Computed values

r2SCAN+D3(BJ) run on CsRbAg2Br6 (space group I-4m2) (remark: doubtful: it includes the strain energy of another functional's geometry) finished: mixing energy relative to RbAgBr3 and CsAgBr3 in the I4/m structure = 0.755 meV/atom